First-principles data

When SrCuO2 (Cmcm) (at 5 GPa) is calculated with WC, the density of states N(E) averaged over approximately E_F ± 0.2 eV is 0.168 states/eV per atom.

When Sr3Ga2S6 (I4/mmm) is calculated with LAK (remark: doubtful: it includes the strain energy of another functional's geometry), the formation energy per atom is -1.6 eV per atom.

We ran DFT (PBEsol) on tetragonal Li2MnCl4 (#82) (spins up-up-down) and found that its max. atomic spin moment m_s is 4.335 Bohr magnetons and its energy relative to the ferromagnetically initialized state is -1.211 meV per Mn atom.

We ran SevenNet-0 (machine-learned potential) on hexagonal VNiSb (#194) and found that its formation energy per atom is 0.0 eV per atom.

We ran SevenNet-0 (machine-learned potential) on Y2AuPd3 (P4mm) and found that its elastic tensor component C44 is 19.38 GPa, its Poisson's ratio (Voigt–Reuss–Hill average) is 0.403, its longitudinal wave velocity of the polycrystalline aggregate is 3.650 km/s, its v_t (polycrystal) is 1.469 km/s and its elastic-constant Debye temperature T_D is 182.6 K.

We ran LDA (VWN) on tetragonal Ni4RhAl5 (#123) and found that its calculated bandgap is 0.0 eV.

We ran GAM on tetragonal TiCuSiP (#129) and found that its bulk modulus B is 162 GPa.

We ran DFT (PBEsol) on tetragonal Gd3Co2Zn (#123) (on the lattice of Lu3Co2Zn) and found that its mean nearest-neighbour (NN) spacing is 2.813 angstrom and its avg. 1NN shell distance (Gd site) is 3.001 angstrom.

We ran WC on NaCaTlGe (F-43m) and found that its calculated bandgap is 0.0 eV.

We ran DFT (LDA) on cubic TiCo4Pt (#216) and found that its formation energy per atom is -0.3 eV per atom.

We ran DFT (LDA) on monoclinic ordered SnS1.5Te0.25Se0.25 (#6) (on the lattice of W4S6TeSe) and found that its density of states N(E) averaged over approximately E_F ± 0.4 eV is 0.366 states/eV per atom.

We ran PET-OMat-S+D3(BJ) (machine-learned potential) on SnS2 (P-6m2) and found that its volume per atom is 25 Å³/atom.